Within HSE, nitrogen substituting for oxygen in Cd3(AsO4)2 [P2_1/c, no. 14] (site 4e at 0.08 0.57 0.67) (remark: further charges may be stable) is found to have a transition level above valence band (+3/+2) of 1.10 eV, a transition level below conduction band (+3/+2) of 2.41 eV, a transition level above valence band (+2/0) of 1.66 eV, a transition level below conduction band (+2/0) of 1.85 eV, a transition level above valence band (0/-1) of 2.08 eV and a transition level below conduction band (0/-1) of 1.43 eV.
Ba on La's site in Ba2LaSbO6 [R-3] was studied in HSE (remark: further charges may be stable), where its transition level above valence band (+1/-1) equals 0.84 eV and its transition level below conduction band (+1/-1) equals 5.02 eV.